Relaxed structures from a DFT study of interstitial H near the interface of Al2SiO5 on GaN(0001)

They can include metastable forms and reference structures, such as a clean host or a free molecule. Learned potentials proposed many of the starting structures, and made any amorphous part.

A periodic cell (Al30Ga75H5N75O76Si15, charge +1), relaxed in r2SCAN:
276
Lattice="11.4785 0 0 -0.4415 11.47 0 0.5053 -0.5656 23.5528" pbc="T T T"
N 3.59 0.925 0.018
N 4.97 6.29 0.01
N 7.246 8.611 0.024
N 0.999 10.139 0.033
N 0.474 1.665 0.055
N 2.71 3.972 0.113
N 8.082 5.556 0.067
N 10.288 7.849 0.058
N 9.388 10.876 0.067
Ga 8.466 0.726 0.488
Ga 5.389 1.477 0.478
Ga 7.595 3.735 0.532
Ga 4.52 4.522 0.472
Ga 3.625 7.553 0.515
Ga 5.854 9.831 0.547
Ga 10.693 3.006 0.639
Ga 1.411 5.312 0.624
Ga 9.883 6.01 0.604
Ga 6.716 6.838 0.602
Ga 2.82 10.555 0.581
Ga 2.244 2.18 0.682
Ga 0.585 8.34 0.656
Ga 8.942 9.086 0.71
Ga -0.327 11.379 0.711
N 8.475 0.687 2.473
N 5.397 1.407 2.461
N 7.626 3.739 2.501
N 3.592 7.596 2.518
N 5.849 9.869 2.518
N 2.751 10.628 2.545
N 2.284 2.178 2.605
N 10.7 2.981 2.586
N 1.407 5.309 2.576
N 9.819 6.044 2.562
N 6.744 6.824 2.563
N 0.56 8.336 2.588
N 8.954 9.104 2.627
N -0.346 11.375 2.628
N 4.499 4.496 2.665
Ga 5.941 3.109 3.14
Ga 4.97 6.448 3.149
Ga 6.731 0.159 3.168
Ga 3.639 0.92 3.203
Ga 8.936 2.457 3.174
Ga 2.634 3.969 3.198
Ga 11.122 4.773 3.218
Ga 8.049 5.528 3.186
Ga 1.873 7.071 3.242
Ga 10.274 7.819 3.232
Ga 7.176 8.608 3.205
Ga 4.073 9.37 3.178
Ga 1.002 10.116 3.238
Ga 9.355 10.896 3.224
Ga 0.518 1.686 3.253
H 4.641 4.532 3.679
N 6.72 0.182 5.125
N 8.923 2.463 5.126
N 5.83 3.232 5.098
N 2.74 3.989 5.15
N 8.045 5.525 5.136
N 4.944 6.289 5.109
N 4.071 9.353 5.138
N 3.63 0.932 5.154
N 0.537 1.695 5.194
N 11.141 4.76 5.159
N 1.867 7.063 5.18
N 10.267 7.829 5.176
N 7.157 8.594 5.152
N 0.988 10.122 5.183
N 9.365 10.89 5.167
Ga 11.572 -0.092 5.837
Ga 8.484 0.688 5.797
Ga 5.39 1.451 5.782
Ga 2.307 2.204 5.822
Ga 10.686 2.977 5.794
Ga 7.6 3.737 5.769
Ga 4.503 4.511 5.821
Ga 1.425 5.275 5.806
Ga 9.816 6.039 5.783
Ga 6.71 6.801 5.771
Ga 3.638 7.572 5.802
Ga 0.553 8.344 5.834
Ga 8.926 9.1 5.801
Ga 5.829 9.866 5.793
Ga 2.753 10.618 5.827
N 8.495 0.687 7.742
N 5.38 1.464 7.723
N 10.694 2.977 7.739
N 7.596 3.732 7.716
N 4.5 4.511 7.74
N 1.433 5.274 7.746
N 9.828 6.038 7.721
N 6.7 6.796 7.716
N 3.644 7.562 7.741
N 8.928 9.093 7.749
N 5.824 9.868 7.741
N 11.565 -0.097 7.797
N 2.303 2.204 7.783
N 0.566 8.357 7.782
N 2.746 10.615 7.786
Ga 6.715 0.196 8.348
Ga 8.049 5.534 8.314
Ga 3.639 0.921 8.418
Ga 0.519 1.695 8.402
Ga 8.934 2.473 8.379
Ga 5.824 3.243 8.375
Ga 2.743 4.003 8.409
Ga 11.148 4.759 8.367
Ga 4.944 6.288 8.415
Ga 1.887 7.059 8.399
Ga 10.272 7.824 8.371
Ga 7.153 8.58 8.366
Ga 4.068 9.328 8.433
Ga 9.346 10.866 8.431
Ga 0.988 10.137 8.481
N 8.07 5.547 10.237
N 6.707 0.226 10.268
N 8.944 2.489 10.336
N 5.811 3.264 10.314
N 11.164 4.754 10.313
N 1.894 7.053 10.329
N 10.304 7.812 10.306
N 7.141 8.567 10.302
N 3.636 0.913 10.383
N 0.499 1.691 10.362
N 2.738 4.004 10.369
N 4.935 6.259 10.365
N 4.067 9.298 10.383
N 9.306 10.855 10.408
N 0.977 10.169 10.492
Ga 5.4 1.463 10.944
Ga 2.284 2.202 10.894
Ga 7.596 3.794 10.859
Ga 9.827 6.039 10.862
Ga 6.715 6.778 10.897
Ga 5.842 9.882 10.902
Ga 8.435 0.711 10.967
Ga 10.695 3.005 10.985
Ga 1.429 5.301 10.971
Ga 0.578 8.321 10.954
Ga 8.906 9.016 11.013
Ga 11.483 -0.066 11.056
Ga 4.498 4.508 11.055
Ga 3.636 7.524 11.123
Ga 2.813 10.59 11.123
H 9.013 8.653 12.492
O 6.014 10.348 12.609
O 7.568 3.83 12.705
O 9.787 5.674 12.706
O 6.832 6.404 12.681
O 8.346 1.083 12.834
O 5.452 1.815 12.801
O 2.232 2.086 12.753
O 0.957 8.183 12.763
O 11.086 0.37 12.907
O 11.098 3.157 12.887
O 4.158 4.162 12.919
O 1.181 5.455 12.869
O 3.567 7.076 12.899
O 3.306 10.44 12.887
Al 7.11 2.259 13.412
Al 0.612 1.777 13.52
Al 11.134 4.832 13.496
Al 8.185 5.43 13.512
Al 3.864 2.239 13.608
Al 2.149 6.659 13.798
Al 9.503 0.178 13.886
O 8.136 10.09 14.024
Si 6.448 10.08 14.101
Si 0.548 8.827 14.191
Al 6.345 7.046 14.286
O 1.329 10.214 14.444
Si 2.87 10.798 14.383
Si 4.277 4.765 14.452
O 10.49 8.889 14.486
O 8.121 7.034 14.62
O 5.933 8.653 14.63
O 3.46 0.896 14.656
O 8.754 4.474 14.882
O 5.56 5.599 14.854
Al 8.831 8.63 14.859
O 7.113 2.403 15.083
O 4.089 3.252 15.14
O 2.947 5.513 15.104
O 1.154 7.547 15.09
O 6.472 -0.274 15.16
O 0.782 1.735 15.194
O 11.191 5.248 15.273
O 9.729 0.752 15.465
O 3.55 10.278 15.846
Si 9.759 4.758 16.036
Al 0.094 6.76 16.436
O 8.62 9.212 16.438
Al 5.604 -0.37 16.646
Al 1.06 0.829 16.575
Si 6.674 2.444 16.575
Al 3.626 2.401 16.748
O 5.308 1.527 16.848
O 10.101 3.375 16.873
O 0.751 10.582 16.881
Al 9.495 1.375 17.005
O 1.767 3.515 16.974
Al 2.772 5.046 16.962
O 9.691 6.117 16.961
O 6.613 3.897 17.225
O 2.685 0.983 17.306
O 1.459 6.183 17.421
O 11.153 8.149 17.416
Al 2.65 10.642 17.393
O 7.78 1.617 17.529
Al 11.713 3.248 17.713
O 4.005 3.892 17.749
O 3.892 6.623 17.686
O 6.706 6.792 17.733
Si 8.141 9.703 17.844
O 6.528 10.135 17.764
O 11.304 1.396 17.887
Si 0.385 9.428 17.978
O 9.362 -0.278 18.236
Al 8.43 6.747 18.224
O 2.022 9.063 18.197
O 4.205 10.813 18.216
Al 2.408 7.332 18.438
Si 5.315 6.91 18.516
Al 5.556 4.09 18.585
O 8.429 8.449 18.848
Al 10.749 0.151 19.249
O 11.32 4.106 19.182
Al 5.435 10.068 19.212
O 11.242 10.197 19.22
O 8.817 5.317 19.275
O 4.959 8.306 19.294
Al 7.541 1.73 19.374
O 9.16 2.55 19.467
O 5.379 5.591 19.549
O 6.199 2.827 19.646
Si 9.755 4.1 19.666
O 7.098 0.091 19.966
O 2.084 6.957 20.044
O 10.685 0.904 20.903
O 5.357 10.029 21.077
O 1.757 -0.367 21.298
O 1.422 2.566 21.313
O 10.116 3.828 21.298
O 2.337 4.723 21.318
O 9.399 7.287 21.294
O 6.362 7.493 21.342
O 8.052 9.859 21.336
O 7.66 1.982 21.355
O 4.614 2.615 21.439
O 0.236 8.651 21.446
O 2.931 9.041 21.355
Al 9.438 2.147 21.523
Si 6.245 2.933 21.483
O 6.683 4.48 21.521
Al 5.667 5.88 21.461
O 0.31 6.032 21.473
Si 2.413 6.354 21.491
O 4.053 6.676 21.52
Al 4.611 8.438 21.503
Si 6.764 10.803 21.468
Al 0.462 4.232 21.551
Al 7.944 8.139 21.666
Al 0.831 0.987 21.75
Al 3.047 3.201 21.798
Si 1.524 9.594 21.806
Si 10.883 7.317 21.853
H 4.039 0.355 22.55
H 8.56 5.004 22.599
H 9.898 10.235 22.6
N 7.187 -0.343 23.245
N 9.476 1.933 23.422
N 6.327 2.686 23.445
N 2.313 6.528 23.372
N 11.699 4.171 23.504
N 4.635 8.745 23.481

A periodic cell (Al30Ga75H5N75O76Si15, net moment 1 μB), relaxed in r2SCAN:
276
Lattice="11.4785 0 0 -0.4415 11.47 0 0.5053 -0.5656 23.5528" pbc="T T T"
N 3.587 0.925 0.029
N 7.238 8.605 0.041
N 0.997 10.134 0.038
N 0.47 1.663 0.06
N 2.695 3.964 0.075
N 8.073 5.552 0.076
N 10.284 7.844 0.061
N 9.384 10.87 0.077
Ga 8.46 0.723 0.499
Ga 5.386 1.494 0.494
Ga 7.571 3.732 0.548
Ga 3.639 7.538 0.521
Ga 10.687 3.003 0.647
Ga 4.51 4.513 0.565
Ga 1.411 5.294 0.612
Ga 9.875 6.003 0.607
Ga 6.694 6.826 0.623
Ga 5.849 9.832 0.56
Ga 2.82 10.555 0.589
Ga 2.245 2.196 0.688
Ga 0.587 8.329 0.655
Ga 8.937 9.079 0.722
Ga -0.328 11.378 0.718
N 8.473 0.685 2.481
N 5.399 1.44 2.477
N 7.603 3.738 2.516
N 4.528 4.481 2.527
N 3.621 7.585 2.507
N 5.851 9.88 2.527
N 2.294 2.196 2.614
N 10.689 2.975 2.593
N 1.4 5.288 2.555
N 9.821 6.039 2.567
N 6.719 6.808 2.582
N 0.566 8.329 2.59
N 8.949 9.097 2.639
N 2.757 10.622 2.553
N -0.343 11.377 2.635
Ga 6.718 0.185 3.169
Ga 3.645 0.927 3.195
Ga 8.912 2.464 3.174
Ga 5.84 3.221 3.159
Ga 2.753 4.008 3.19
Ga 11.133 4.764 3.212
Ga 8.043 5.525 3.181
Ga 4.938 6.285 3.166
Ga 1.892 7.053 3.229
Ga 10.277 7.813 3.231
Ga 7.157 8.591 3.204
Ga 4.082 9.348 3.173
Ga 1.007 10.112 3.237
Ga 9.353 10.895 3.225
Ga 0.532 1.7 3.25
H 3.205 5.784 4.034
N 6.722 0.181 5.133
N 8.925 2.462 5.133
N 5.836 3.228 5.122
N 8.054 5.523 5.142
N 4.074 9.349 5.141
N 3.634 0.925 5.157
N 0.537 1.692 5.197
N 2.741 3.968 5.174
N 11.146 4.758 5.16
N 4.969 6.294 5.152
N 1.856 7.075 5.199
N 10.267 7.83 5.18
N 7.161 8.596 5.159
N 0.988 10.124 5.186
N 9.366 10.89 5.172
Ga 11.573 -0.09 5.832
Ga 8.484 0.689 5.795
Ga 5.393 1.453 5.779
Ga 2.31 2.192 5.821
Ga 10.689 2.976 5.789
Ga 7.6 3.736 5.767
Ga 4.516 4.504 5.781
Ga 1.43 5.269 5.805
Ga 9.823 6.036 5.779
Ga 6.728 6.804 5.777
Ga 3.647 7.57 5.806
Ga 0.546 8.352 5.838
Ga 8.926 9.101 5.797
Ga 5.831 9.866 5.789
Ga 2.758 10.614 5.821
N 8.498 0.686 7.746
N 5.382 1.461 7.728
N 10.697 2.976 7.741
N 7.602 3.732 7.722
N 4.505 4.509 7.732
N 9.834 6.038 7.724
N 6.709 6.798 7.727
N 3.646 7.563 7.75
N 5.826 9.868 7.745
N 11.567 -0.097 7.8
N 2.305 2.198 7.79
N 1.436 5.273 7.751
N 0.566 8.359 7.791
N 8.931 9.093 7.753
N 2.748 10.612 7.788
Ga 6.717 0.196 8.346
Ga 8.054 5.532 8.314
Ga 3.643 0.918 8.416
Ga 0.521 1.695 8.4
Ga 8.936 2.473 8.376
Ga 5.824 3.246 8.366
Ga 2.753 4.002 8.397
Ga 11.152 4.758 8.364
Ga 4.947 6.28 8.404
Ga 1.89 7.058 8.396
Ga 10.273 7.823 8.371
Ga 7.156 8.581 8.367
Ga 4.071 9.327 8.432
Ga 9.349 10.866 8.43
Ga 0.991 10.139 8.48
N 8.075 5.547 10.24
N 6.711 0.226 10.269
N 8.948 2.489 10.338
N 5.814 3.264 10.313
N 11.168 4.754 10.316
N 1.897 7.053 10.33
N 10.306 7.812 10.309
N 7.144 8.568 10.307
N 3.639 0.911 10.387
N 0.501 1.691 10.365
N 2.742 4.003 10.367
N 4.939 6.258 10.364
N 4.071 9.297 10.385
N 9.309 10.855 10.412
N 0.98 10.169 10.497
Ga 5.404 1.464 10.94
Ga 2.287 2.203 10.89
Ga 7.598 3.793 10.855
Ga 9.831 6.039 10.861
Ga 6.717 6.778 10.894
Ga 5.845 9.883 10.901
Ga 8.438 0.712 10.966
Ga 10.698 3.005 10.984
Ga 4.501 4.507 11.05
Ga 1.434 5.299 10.966
Ga 0.583 8.32 10.952
Ga 8.909 9.016 11.014
Ga 11.486 -0.066 11.057
Ga 3.641 7.522 11.12
Ga 2.817 10.589 11.123
H 9.016 8.651 12.494
O 6.012 10.353 12.609
O 7.57 3.833 12.704
O 9.792 5.677 12.708
O 6.838 6.409 12.681
O 8.347 1.088 12.836
O 5.453 1.817 12.8
O 2.233 2.092 12.752
O 0.962 8.18 12.763
O 11.087 0.374 12.911
O 11.099 3.158 12.89
O 4.16 4.164 12.919
O 1.187 5.454 12.868
O 3.571 7.078 12.899
O 3.308 10.429 12.889
Al 7.109 2.264 13.41
Al 0.615 1.78 13.52
Al 11.14 4.834 13.494
Al 8.189 5.432 13.51
Al 3.865 2.241 13.607
Al 2.152 6.661 13.796
Al 9.504 0.188 13.891
O 8.138 10.098 14.017
Si 6.45 10.085 14.098
Si 0.552 8.826 14.19
Al 6.349 7.048 14.286
O 1.331 10.213 14.443
Si 2.873 10.796 14.382
Si 4.277 4.767 14.452
O 10.493 8.889 14.479
O 3.462 0.894 14.647
O 8.125 7.039 14.622
O 5.939 8.656 14.627
O 8.753 4.481 14.883
O 5.56 5.602 14.852
Al 8.834 8.637 14.852
O 7.107 2.41 15.08
O 4.086 3.254 15.139
O 2.949 5.517 15.105
O 1.157 7.547 15.09
O 6.473 -0.272 15.158
O 0.789 1.734 15.193
O 11.194 5.251 15.269
O 9.727 0.762 15.47
O 3.552 10.278 15.846
Si 9.763 4.761 16.034
Al 0.096 6.762 16.439
O 8.627 9.239 16.424
Al 1.063 0.833 16.578
Si 6.672 2.446 16.575
Al 5.613 -0.366 16.65
O 5.304 1.529 16.84
Al 3.628 2.409 16.754
O 10.107 3.375 16.862
O 0.758 10.586 16.878
Al 9.492 1.379 17.015
O 1.772 3.521 16.975
Al 2.78 5.055 16.971
O 9.696 6.12 16.959
O 6.61 3.901 17.22
O 2.689 0.987 17.305
O 1.461 6.189 17.424
O 11.155 8.157 17.407
Al 2.656 10.645 17.394
O 7.771 1.609 17.521
Al 11.716 3.251 17.712
O 3.89 6.62 17.691
O 6.709 6.794 17.728
O 4.009 3.895 17.75
Si 8.145 9.71 17.835
O 6.531 10.138 17.756
O 11.311 1.399 17.887
Si 0.388 9.433 17.976
O 9.365 -0.271 18.236
Al 8.43 6.744 18.229
O 2.024 9.066 18.196
O 4.211 10.816 18.215
Al 2.411 7.335 18.448
Si 5.32 6.908 18.52
Al 5.564 4.088 18.594
O 8.439 8.453 18.829
O 11.316 4.109 19.172
Al 5.443 10.072 19.216
O 11.241 10.203 19.214
Al 10.747 0.158 19.256
O 8.819 5.312 19.268
O 4.964 8.312 19.277
Al 7.542 1.726 19.38
O 9.166 2.542 19.426
O 5.384 5.592 19.547
O 6.201 2.816 19.633
Si 9.751 4.088 19.659
O 7.094 0.079 19.96
O 2.064 6.964 20.05
O 10.68 0.903 20.908
O 5.351 10.027 21.08
O 1.744 -0.373 21.3
O 7.67 1.973 21.334
O 1.415 2.563 21.297
O 10.108 3.81 21.287
O 2.327 4.723 21.297
O 9.388 7.299 21.296
O 6.356 7.496 21.339
O 8.043 9.856 21.341
O 4.61 2.611 21.407
O 2.929 9.045 21.355
Al 9.435 2.138 21.546
Si 6.242 2.931 21.505
O 6.7 4.475 21.492
Al 5.672 5.874 21.499
O 0.277 6.02 21.462
Si 2.421 6.352 21.489
O 4.053 6.679 21.496
Al 4.609 8.438 21.517
O 0.232 8.646 21.451
Si 6.757 10.803 21.476
Al 0.455 4.229 21.552
Al 7.932 8.138 21.692
Al 0.831 0.989 21.758
Al 3.048 3.201 21.782
Si 1.52 9.59 21.814
Si 10.873 7.313 21.856
H 4.042 0.361 22.561
H 8.539 4.999 22.608
H 9.894 10.226 22.611
N 7.18 -0.342 23.252
N 9.466 1.93 23.436
N 6.318 2.687 23.408
N 2.313 6.522 23.36
N 11.686 4.165 23.498
N 5.476 5.716 23.52
N 4.632 8.742 23.484

A periodic cell (Al30Ga75H5N75O76Si15, net moment 1 μB), relaxed in r2SCAN:
276
Lattice="11.4785 0 0 -0.4415 11.47 0 0.5053 -0.5656 23.5528" pbc="T T T"
N 3.598 0.915 0.013
N 0.478 1.657 0.046
N 8.1 5.54 0.043
N 10.296 7.841 0.049
N 7.255 8.61 0.01
N 1.006 10.129 0.027
N 2.7 3.952 0.061
N 9.396 10.868 0.061
Ga 8.47 0.718 0.488
Ga 5.397 1.481 0.477
Ga 7.584 3.726 0.531
Ga 4.516 4.487 0.533
Ga 3.65 7.525 0.514
Ga 5.862 9.826 0.543
Ga 10.699 2.998 0.638
Ga 1.429 5.287 0.618
Ga 9.895 5.996 0.595
Ga 6.733 6.824 0.568
Ga 0.597 8.327 0.645
Ga 2.83 10.546 0.577
Ga 2.253 2.183 0.672
Ga 8.949 9.079 0.703
Ga -0.319 11.374 0.706
N 8.482 0.681 2.47
N 5.41 1.425 2.458
N 7.612 3.733 2.499
N 4.524 4.449 2.499
N 6.776 6.805 2.526
N 3.65 7.537 2.535
N 5.857 9.867 2.515
N 2.768 10.606 2.545
N 2.301 2.184 2.599
N 10.704 2.978 2.584
N 1.446 5.293 2.576
N 9.847 6.031 2.554
N 0.579 8.327 2.583
N 8.959 9.096 2.623
N -0.335 11.373 2.625
Ga 5.015 6.232 3.01
Ga 5.853 3.2 3.14
Ga 6.729 0.174 3.157
Ga 3.656 0.92 3.177
Ga 0.538 1.696 3.241
Ga 8.924 2.46 3.163
Ga 2.765 3.987 3.176
Ga 11.16 4.762 3.209
Ga 8.072 5.513 3.164
Ga 1.905 7.06 3.216
Ga 10.283 7.81 3.214
Ga 7.169 8.586 3.183
Ga 4.093 9.329 3.155
Ga 1.012 10.113 3.228
Ga 9.36 10.893 3.216
N 5.081 6.096 4.999
H 4.162 6.53 5.045
N 6.734 0.166 5.123
N 3.635 0.963 5.141
N 8.938 2.462 5.123
N 5.867 3.177 5.104
N 2.752 3.999 5.143
N 8.05 5.521 5.129
N 7.144 8.589 5.142
N 4.067 9.413 5.138
N 0.542 1.697 5.189
N 11.159 4.766 5.159
N 1.861 7.082 5.184
N 10.248 7.826 5.165
N 0.986 10.127 5.184
N 9.366 10.887 5.165
Ga 11.565 -0.081 5.834
Ga 8.491 0.692 5.791
Ga 5.41 1.426 5.779
Ga 2.303 2.222 5.811
Ga 10.694 2.981 5.787
Ga 7.612 3.728 5.761
Ga 4.535 4.388 5.779
Ga 1.441 5.272 5.811
Ga 9.82 6.031 5.778
Ga 6.74 6.809 5.769
Ga 0.493 8.365 5.833
Ga 8.913 9.104 5.794
Ga 5.843 9.872 5.801
Ga 2.728 10.701 5.826
Ga 3.367 7.904 5.994
N 8.496 0.692 7.743
N 5.379 1.463 7.729
N 10.695 2.982 7.739
N 7.598 3.736 7.717
N 4.5 4.511 7.718
N 9.825 6.043 7.722
N 6.689 6.803 7.71
N 8.92 9.097 7.75
N 11.562 -0.092 7.801
N 2.301 2.212 7.782
N 1.434 5.283 7.755
N 3.619 7.597 7.817
N 0.557 8.364 7.788
N 5.819 9.874 7.754
N 2.741 10.626 7.794
Ga 8.046 5.535 8.31
Ga 6.72 0.205 8.355
Ga 3.636 0.937 8.425
Ga 0.518 1.701 8.405
Ga 8.935 2.477 8.378
Ga 5.825 3.246 8.371
Ga 2.748 4.008 8.407
Ga 11.144 4.76 8.368
Ga 4.941 6.277 8.4
Ga 1.847 7.053 8.447
Ga 10.259 7.829 8.378
Ga 7.148 8.586 8.374
Ga 9.344 10.871 8.435
Ga 4.076 9.377 8.492
Ga 0.981 10.146 8.494
N 8.065 5.555 10.237
N 6.708 0.232 10.277
N 8.943 2.495 10.34
N 5.809 3.27 10.315
N 11.162 4.759 10.32
N 10.301 7.818 10.316
N 7.137 8.572 10.312
N 3.633 0.919 10.396
N 0.497 1.696 10.37
N 2.736 4.01 10.374
N 4.928 6.265 10.358
N 1.885 7.057 10.362
N 4.069 9.311 10.422
N 9.304 10.859 10.417
N 0.975 10.174 10.511
Ga 5.399 1.471 10.948
Ga 2.281 2.209 10.9
Ga 7.593 3.799 10.856
Ga 9.823 6.043 10.864
Ga 6.709 6.782 10.896
Ga 5.849 9.893 10.921
Ga 8.436 0.72 10.974
Ga 10.692 3.009 10.989
Ga 1.425 5.297 10.986
Ga 0.57 8.33 10.976
Ga 8.903 9.022 11.021
Ga 11.479 -0.059 11.067
Ga 4.496 4.512 11.056
Ga 3.636 7.527 11.135
Ga 2.807 10.603 11.148
H 9.002 8.656 12.501
O 6.016 10.371 12.624
O 7.564 3.842 12.705
O 9.785 5.685 12.711
O 6.828 6.416 12.683
O 8.345 1.096 12.843
O 5.447 1.824 12.807
O 2.228 2.098 12.763
O 0.964 8.184 12.784
O 11.08 0.38 12.921
O 11.093 3.165 12.899
O 4.156 4.172 12.925
O 1.18 5.46 12.885
O 3.571 7.08 12.912
O 3.312 10.443 12.909
Al 7.105 2.271 13.412
Al 0.608 1.786 13.528
Al 11.129 4.84 13.502
Al 8.181 5.439 13.512
Al 3.861 2.25 13.615
Al 2.147 6.67 13.807
Al 9.499 0.193 13.898
O 8.135 10.102 14.033
Si 6.448 10.092 14.113
Si 0.55 8.834 14.208
Al 6.342 7.055 14.289
Si 2.869 10.808 14.399
Si 4.274 4.775 14.457
O 10.49 8.895 14.491
O 1.326 10.225 14.454
O 8.119 7.044 14.623
O 5.932 8.662 14.634
O 3.455 0.907 14.665
O 8.751 4.484 14.881
O 5.559 5.608 14.857
Al 8.831 8.639 14.861
O 7.1 2.414 15.081
O 4.085 3.263 15.146
O 2.947 5.524 15.112
O 1.155 7.556 15.108
O 6.469 -0.266 15.174
O 0.781 1.736 15.202
O 11.191 5.253 15.278
O 9.725 0.76 15.479
O 3.546 10.285 15.859
Si 9.756 4.762 16.036
Al 0.094 6.757 16.45
O 8.627 9.226 16.439
Al 1.052 0.817 16.576
Si 6.66 2.446 16.575
Al 5.604 -0.361 16.661
O 5.293 1.532 16.846
Al 3.608 2.409 16.754
O 10.104 3.371 16.855
O 0.749 10.573 16.884
Al 9.487 1.391 17.017
O 1.779 3.516 16.964
Al 2.783 5.054 16.972
O 9.688 6.118 16.963
O 6.606 3.901 17.219
O 2.675 0.981 17.312
O 1.462 6.184 17.43
O 11.151 8.145 17.428
Al 2.649 10.645 17.408
O 7.762 1.605 17.516
Al 0.241 3.243 17.694
O 3.892 6.62 17.688
O 6.709 6.792 17.729
O 4.004 3.892 17.759
Si 8.138 9.706 17.845
O 6.524 10.131 17.76
O 11.306 1.394 17.883
Si 0.383 9.424 17.987
O 9.354 -0.274 18.244
Al 8.428 6.74 18.232
O 2.02 9.063 18.206
O 4.204 10.818 18.227
Al 2.414 7.333 18.449
Si 5.319 6.905 18.519
Al 5.561 4.083 18.593
O 8.428 8.448 18.843
O 11.321 4.11 19.149
Al 5.438 10.069 19.22
O 11.233 10.199 19.22
Al 10.743 0.156 19.251
O 8.82 5.305 19.269
O 4.959 8.307 19.281
Al 7.549 1.721 19.372
O 9.175 2.536 19.406
O 5.384 5.588 19.545
O 6.209 2.814 19.628
Si 9.761 4.083 19.645
O 7.081 0.08 19.954
O 2.078 6.961 20.052
O 10.687 0.898 20.902
O 5.363 10.016 21.081
O 1.757 -0.378 21.288
O 7.687 1.97 21.319
O 1.422 2.557 21.282
O 10.125 3.801 21.273
O 2.338 4.716 21.289
O 9.404 7.297 21.279
O 6.37 7.486 21.326
O 8.057 9.863 21.318
O 4.619 2.605 21.398
O 0.249 8.638 21.438
O 2.944 9.043 21.35
Al 9.45 2.131 21.539
Si 6.253 2.923 21.491
Al 0.468 4.222 21.548
O 6.708 4.468 21.486
Al 5.683 5.865 21.485
O 0.289 6.012 21.458
Si 2.432 6.342 21.488
O 4.065 6.67 21.5
Al 4.62 8.427 21.509
Si 6.767 10.802 21.465
Al 0.84 0.982 21.745
Al 7.947 8.142 21.657
Al 3.055 3.191 21.768
Si 10.887 7.308 21.844
Si 1.533 9.586 21.803
H 4.051 0.348 22.544
H 8.583 4.976 22.575
H 9.905 10.228 22.594
N 7.193 -0.349 23.238
N 9.48 1.925 23.426
N 6.332 2.673 23.389
N 2.325 6.513 23.36
N 11.707 4.159 23.495
N 5.493 5.703 23.522
N 4.642 8.727 23.482
